DFT results

| formula | space group | system | functional | result |
|---|---|---|---|---|
| orthorhombic Ir₂PdY₃ | No. 65 | - | HISS | density of states N(E) averaged over approximately EF ± 0.4 eV 0.318 states/eV per atom; Hill-averaged shear modulus GH 49.14 GPa; Young's modulus E in the Hill approximation 130.5 GPa; Poisson's ratio from the Hill-averaged bulk and shear moduli 0.328 |
| La2Zn2Al3 | Cmcm | Y substituting for La (12-fold site), 12.5% Y | HSEsol | density of states N(E) averaged over approximately EF ± 0.4 eV 0.395 states/eV per atom |
| Cr3Si-type Mo₃Sn | - | Hf_Mo, 1 in 24 | DFT-PBEsol | density of states N(E) averaged over approximately EF ± 0.4 eV 0.559 states/eV per atom |
| cubic Ba₂Ga₆IrRu | No. 225 | Pd_Ru, 1 in 4 | DFT (LDA) | density of states N(E) averaged over approximately EF ± 0.4 eV 0.434 states/eV per atom |
| hexagonal AlSb₂Y₆ | No. 189 | V_Y[0] (11-fold site), 27-atom cell | r2SCAN+SOC | density of states N(E) averaged over approximately EF ± 0.4 eV 1.144 states/eV per atom |
| RuIr3Si2 | Pmc21 | Ni substituting for Si (10-fold site), 6.25% Ni | HISS | density of states N(E) averaged over approximately EF ± 0.4 eV 0.323 states/eV per atom |
| trigonal Ba₂InZn₆ | No. 164 | - | r2SCAN+SOC | density of states N(E) averaged over approximately EF ± 0.4 eV 0.490 states/eV per atom |
| tetragonal Ga₁₀PdSr₂ | No. 139 | - | DFT (LDA) | density of states N(E) averaged over approximately EF ± 0.4 eV 0.289 states/eV per atom |
| cubic AuPtTi₆ | No. 200 | - | optB88-vdW | density of states N(E) averaged over approximately EF ± 0.4 eV 1.198 states/eV per atom |
| D019 Ir₃Mo | - | - | hybrid DFT (HSE06) | density of states N(E) averaged over approximately EF ± 0.4 eV 0.484 states/eV per atom |
| tetragonal AgMg₂Y₃ | No. 123 | V_Mg[0], 24-atom cell | DFT-PBEsol | density of states N(E) averaged over approximately EF ± 0.4 eV 1.060 states/eV per atom |
| La2RhAu3Zn4 | P-4m2 | neutral Zn-on-Au antisite (4-fold site), 30-atom cell | r2SCAN+SOC | density of states N(E) averaged over approximately EF ± 0.4 eV 0.570 states/eV per atom |